Computed values

1. cubic BAs (space group F-43m), Y atom occupying a B lattice site, q = +2, Y relaxed off-site, no electron–phonon scattering, defect density 1e20 cm⁻³, T = 300 K, relaxation time approximation: HSE06 (partly with r2SCAN force constants) + T-matrix and Boltzmann transport (remark: the same calculation in r2SCAN missed its lab check on dopants that give free carriers; rough, as its electronic state depends on the k-points; the force constants are rough) 50% accumulation frequency of the lattice thermal conductivity 1.8 THz, mean free path below which phonons carry 50% of the heat 240 nm
2. rutile SnO₂, Mg atom occupying a Sn lattice site, defect charge -1, spin moment 1 μB, 1×10²⁰ defects per cm³, 300 K, BTE-RTA, phonon-electron scattering not included: HSE06 (partly with r2SCAN force constants) + T-matrix and Boltzmann transport (remark: the same calculation in r2SCAN missed its lab check on dopants that give free carriers; the defect's scattering is probably a little low; leaves out scattering by the defect's spin or reorientation; the change in the bonds probably reaches beyond the atoms calculated) 50% accumulation frequency of the lattice thermal conductivity 2.5 THz, mean free path below which phonons carry 50% of the heat 73 nm
3. diamond cubic Si (space group Fd-3m), Mn on a lattice site, defect charge +1, spin moment 2 μB, concentration 1·10²⁰ cm⁻³, RTA solution at T = 300 K, neglecting scattering by free electrons and holes: r2SCAN + T-matrix and Boltzmann transport (remark: this method missed its lab check on dopants that give free carriers; leaves out scattering by the defect's spin or reorientation) 50% accumulation frequency of the lattice thermal conductivity 1.5 THz, mean free path below which phonons carry 50% of the heat 1500 nm
4. cubic GaAs, Ta atom occupying a Ga lattice site, defect charge +1, spin moment 1 μB, 1×10²⁰ defects per cm³, 300 K, BTE-RTA, phonon-electron scattering not included: r2SCAN + T-matrix and Boltzmann transport (remark: this method missed its lab check on dopants that give free carriers; the defect's scattering is probably a little low; leaves out scattering by the defect's spin or reorientation; the force constants are rough; sensitive to a small gap between the defect's levels) 50% accumulation frequency of the lattice thermal conductivity 1.8 THz, mean free path below which phonons carry 50% of the heat 84 nm
5. monoclinic Ga₂O₃, Na atom occupying a Ga lattice site, octahedral Ga site, neutral charge state, defect concentration 1 × 10²⁰ cm⁻³, T = 300 K, RTA: r2SCAN + T-matrix and Boltzmann transport (remark: this method missed its lab check; rough, as an atom is too loosely held to be harmonic) 50% accumulation frequency of the lattice thermal conductivity 2.6 THz, mean free path below which phonons carry 50% of the heat 26 nm
6. zinc-blende AlP (space group F-43m), Fe atom occupying an Al lattice site, neutral charge state, spin moment 5 μB, defect density 1×10²⁰ cm⁻³, within the RTA at 300 K: r2SCAN + T-matrix and Boltzmann transport (remark: this method missed its lab check; leaves out scattering by the defect's spin or reorientation) 50% accumulation frequency of the lattice thermal conductivity 2.4 THz, mean free path below which phonons carry 50% of the heat 240 nm
7. diamond-cubic Ge (space group Fd-3m), Mn on Ge's site, neutral, 3 unpaired electrons, 1e20 defects/cm³, 300 K, relaxation-time approximation: PBEsol (partly with r2SCAN force constants) + T-matrix and Boltzmann transport (remark: the same calculation in r2SCAN missed its lab check; leaves out scattering by the defect's spin or reorientation; from a small supercell, whose images affect the defect strongly; the host's gap nearly or wholly closes in this functional) 50% accumulation frequency of the lattice thermal conductivity 0.95 THz, mean free path below which phonons carry 50% of the heat 270 nm
8. cubic ZnTe, Si atom occupying a Zn lattice site, neutral, off-site Si, vacancy–interstitial-like, defect concentration 1×10²⁰ cm⁻³, 300 K, RTA: PBEsol (partly with r2SCAN force constants) + T-matrix and Boltzmann transport (remark: the same calculation in r2SCAN missed its lab check) 50% accumulation frequency of the lattice thermal conductivity 0.81 THz, mean free path below which phonons carry 50% of the heat 400 nm
9. β-Si₃N₄, P atom occupying a Si lattice site, charge state -3, off-site P (interstitial–vacancy-like), free-carrier scattering neglected, defect concentration 1×10²⁰ cm⁻³, 300 K, RTA: HSE06 (partly with r2SCAN force constants) + T-matrix and Boltzmann transport (remark: the same calculation in r2SCAN missed its lab check on dopants that give free carriers; the defect's scattering is probably a little low; may not be converged in the phonon mesh; this method makes the pure crystal's conductivity far too high) 50% accumulation frequency of the lattice thermal conductivity 2.7 THz, mean free path below which phonons carry 50% of the heat 500 nm
10. B3 AlSb, Mn atom occupying an Al lattice site, defect charge -1, spin moment 5 μB, concentration 1·10²⁰ cm⁻³, RTA solution at T = 300 K, neglecting scattering by free electrons and holes: r2SCAN + T-matrix and Boltzmann transport (remark: this method missed its lab check on dopants that give free carriers; the defect's scattering is probably a little low; leaves out scattering by the defect's spin or reorientation) 50% accumulation frequency of the lattice thermal conductivity 1.3 THz, mean free path below which phonons carry 50% of the heat 240 nm
11. periclase (MgO), interstitial Na atom, +1 charge state, 1 × 10²⁰ defects per cm³, at 300 K within the relaxation time approximation, excluding scattering by free carriers: PBEsol (partly with r2SCAN force constants) + T-matrix and Boltzmann transport (remark: the same calculation in r2SCAN missed its lab check on dopants that give free carriers; the defect's scattering is probably a little low; may not be converged in the phonon mesh) 50% accumulation frequency of the lattice thermal conductivity 6.3 THz, mean free path below which phonons carry 50% of the heat 22 nm
12. zinc-blende BP (space group F-43m), interstitial Ta, charge +1, no free-carrier scattering, 1e20 defects/cm³, 300 K, relaxation-time approximation: HSE06 (partly with r2SCAN force constants) + T-matrix and Boltzmann transport (remark: the same calculation in r2SCAN missed its lab check on dopants that give free carriers; from a small supercell, whose images affect the defect strongly) 50% accumulation frequency of the lattice thermal conductivity 2.6 THz, mean free path below which phonons carry 50% of the heat 120 nm